Formula, System, Theory, Remark, Segregation energy from substitutional solution in the NiSi2 bulk (negative when the solute is bound) [eV]
W on the Ni sublattice at the Σ5 (310)[001] symmetric tilt GB of NiSi2 with the fluorite structure, "Ni-site substitution at the site of greatest compression, GB area per solute 0.92 nm²", r²SCAN, not checked against measurements, 1.06
Al substituting for Ni at the coincidence interface of Si-terminated NiSi2(111) with O-terminated α-quartz SiO2(0001), "substitution at the most open Ni site, coverage one solute per 0.88 nm², 7 and 4 surface cells matched, relative rotation 19.1°, SiO2 strained 2.4% and 2.4%", r²SCAN, "not checked against measurements; an idealized interface, with no sites tried inside the SiO2; the partner has distorted", -0.64